When an ordered ZnTe0.5S0.5(110) slab (I-42d, #122) is calculated with r2SCAN (remark: on (110), next to S and Zn), the r²SCAN barrier height Eb for dissociative chemisorption of gaseous H2 is 1.099 eV, the ETS(H2 dissociation, r²SCAN) is 1.10 eV and the final-state energy for H2 dissociation onto adjacent sites (r2SCAN) is 0.83 eV.